Task: estimate the r²SCAN result for As on Si's site next to C on O's site in alpha-quartz SiO2 [P3221] (charge 0, C1 symmetry, local vibrational mode: the highest of 2, mainly a stretch of O-C) (remark: its lab check passed, but had no case like this).
Answer: harmonic frequency ω 1304 cm⁻¹, harmonic vibrational wavenumber after ¹²C → ¹³C isotopic substitution of the defect's C 1280 cm⁻¹ and harmonic wavenumber after ¹⁶O → ¹⁸O isotopic substitution of one oxygen atom 1.36 Å from the defect's carbon 1277 cm⁻¹

Task: estimate the PBEsol result for the band of the antisymmetric deformation of CH3 bonded to Si (6 modes per cell) at the reacting site after the step SiMe3Cl → SiMe3* + Cl* on clean Si(100)-p(2×2) with buckled dimers (1.2 nm² cell) (remark: the product may have lower forms).
Answer: intensity-weighted centroid of the harmonic frequencies 1371 cm⁻¹

Q: What does RPBE at r2SCAN's lattice give for an O$_\text{N}$-H$_\text{i}$ pair in aluminium nitride (AlN) (charge 0, Cs symmetry, local vibrational mode: the 2nd highest of 3)?
A: The harmonic frequency ω is 1490 cm⁻¹.

Q: What does r2SCAN+rVV10 give for the band of the bend of NH bonded to two Si (one mode per cell) at the reacting site before the step N-H* + SiH3(NiPr2) → N-SiH3* + HNiPr2 on β-Si$_3$N$_4$(0001) covered with NH$_2$ (6.0 nm⁻²) and NH (6.0 nm⁻²) (1.5 nm² cell) (remark: such values missed their lab check in r2SCAN+rVV10)?
A: The harmonic frequency ω is 1214 cm⁻¹ and the ω$_{harm}$ (D in place of H) is 1018 cm⁻¹.